Computed values

Calculations on gaseous ZnMe(GeH3) (name: (germyl)(methyl)zinc) with ωB97X-D3(BJ) yield a Zn-C distance of 1.950 Å, a Zn-Ge distance of 2.387 Å and a C-Zn-Ge angle of 180 degrees.
Calculations on gaseous ZnMe(NMe2) (name: (dimethylamido)(methyl)zinc) with ωB97X-D3(BJ) yield a Zn-C distance (center to ligand) of 1.931 Å, a Zn-N distance of 1.816 Å and a C-Zn-N angle of 180 degrees.
With ωB97X-D3(BJ), we obtain for gaseous ZnMe(OPh) (name: methyl(phenoxo)zinc) a Zn-C distance (center to ligand) of 1.922 Å, a Zn-O distance of 1.795 Å and a C-Zn-O angle of 176 degrees.
With ωB97X-D3(BJ), we obtain for gaseous Zn(tBu) (name: (tert-butyl)zinc) a Zn-C distance (center to ligand) of 2.109 Å.
Calculations on gaseous ZnMe(NiPr2) with PBE0-D3(BJ) yield a Zn-C distance (centre to ligand) of 1.913 Å, a Zn-N distance (centre to ligand) of 1.819 Å, an intrinsic atomic orbital charge on the central Zn of 1.25 e and a Bader charge on the central Zn of 0.92 e.
With PBE0-D3(BJ), we obtain for gaseous ZnEt2(SMe2) a Zn-C distance (centre to ligand) of 1.957 Å, a Zn-S distance (centre to ligand) of 2.822 Å, an intrinsic atomic orbital charge on the central Zn of 1.17 e and a Bader charge on the central Zn of 0.81 e.
With ωB97X-D3(BJ), we obtain for gas-phase ligand exchange between Zn(C2H5)2 and AlI3 to form Zn(C2H5)I and Al(C2H5)I2 a Zn-C distance (reacting bond in the first reactant) of 1.96 Å, a Zn-C Mayer bond order (reacting bond in the first reactant) of 0.97, a Hirshfeld charge on the Zn in the first reactant of 0.48 e, a Al-I distance (reacting bond in the second reactant) of 2.43 Å, a Al-I Mayer bond order (reacting bond in the second reactant) of 1.29 and a Hirshfeld charge on the Al in the second reactant of 0.35 e.
With ωB97X-D3(BJ), we obtain for gaseous ZnMe⁺ (singlet, cation of: methylzinc) a Zn-C distance of 1.968 Å.
Calculations on the association complex formed by Al(CH3)2Cl and Zn(C2H5)2 in the gas phase before they exchange ligands to yield Al(C2H5)(CH3)Cl and Zn(C2H5)(CH3) (singlet state) with ωB97X-D3(BJ) yield a Zn-C distance (bond that the reaction forms) of 2.92 Å and a Zn-C Mayer bond order (bond that the reaction forms) of 0.04.
With ωB97X-D3(BJ), we obtain for gaseous ZnMe(OEt)⁺ (doublet, cation of: ethoxo(methyl)zinc) a Zn-C distance (center to ligand) of 1.914 Å, a Zn-O distance of 1.945 Å and a C-Zn-O angle of 179 degrees.
Calculations on the saddle point for the gas-phase SiH(CH3)3 + Zn(C2H5)2 → SiH(CH2CH3)(CH3)2 + Zn(C2H5)(CH3) ligand-exchange reaction (reaction path with spin multiplicity 1) with ωB97X-D3(BJ) yield a Zn-C distance (forming bond) of 2.24 Å and a Zn-C Mayer bond order (forming bond) of 0.41.
With ωB97X-D3(BJ), we obtain for gaseous ZnMe(OSiH3)⁻ (doublet, anion of: methyl(siloxo)zinc) a Zn-C distance of 2.033 Å, a Zn-O distance of 1.933 Å and a C-Zn-O angle of 119 degrees.
Calculations on gaseous ZnMe(NSi2H6) (name: (disilylamido)(methyl)zinc) with ωB97X-D3(BJ) yield a Zn-C distance of 1.927 Å, a Zn-N distance of 1.837 Å and a C-Zn-N angle of 180 degrees.
Calculations on gaseous ZnMe2(NH3) with PBE0-D3(BJ) yield a Zn-C distance (centre to ligand) of 1.951 Å, a Zn-N distance (centre to ligand) of 2.375 Å, an intrinsic atomic orbital charge on the central Zn of 1.22 e and a Bader charge on the central Zn of 0.86 e.
With PBE0-D3(BJ), we obtain for gaseous ZnEt2(NCMe) (NCMe: acetonitrile) a Zn-C distance (centre to ligand) of 1.952 Å, a Zn-N distance (centre to ligand) of 2.587 Å, an intrinsic atomic orbital charge on the central Zn of 1.18 e and a Bader charge on the central Zn of 0.84 e.
Calculations on gaseous ZnPh2 with PBE0-D3(BJ) yield a Zn-C distance (centre to ligand) of 1.916 Å, an intrinsic atomic orbital charge on the central Zn of 1.19 e and a Bader charge on the central Zn of 0.85 e.
With PBE0-D3(BJ), we obtain for gaseous [Zn(iBu)2]2 a Zn-C distance (centre to ligand) of 1.946 Å, an intrinsic atomic orbital charge on the central Zn of 1.14 e, a Bader charge on the central Zn of 0.79 e and a distance between the two central atoms of 3.192 Å.